Calculated properties

compound	symmetry	system	functional	volume [Å³/atom]
VTa₄	No. 166	-	PET-OMAD-S (machine-learned potential)	16.8
SrCaAu2Ga2	P-3m1	-1.5% uniaxial strain along [1-100]	SevenNet-0 (machine-learned potential)	23.9